DFT results

clean (110) surface of molybdenum, surface Mo atom (bonded to 10 Mo, and to Cl of the adsorbate; 0.1 Å above the adsorbate-free surface's top heavy atom; one of 2 alike) beside intact adsorbed Si(nPr)Cl3, at a coverage of 0.89/nm² by r2SCAN ΔSCF on r2SCAN+rVV10 geometries (remark: its lab check passed, but had no case like this; at best metastable, as a reacted form is lower) -> binding energy E_b of the molybdenum 3d5/2 level with respect to the Fermi energy after calibration to one experimental line 227.74 eV, Mo 3d5/2 binding energy shift relative to the substrate peak -0.16 eV, ΔBE_initial(Mo 3d5/2) vs. substrate peak -0.01 eV, core-hole screening contribution to the Mo 3d5/2 BE shift relative to the substrate signal -0.15 eV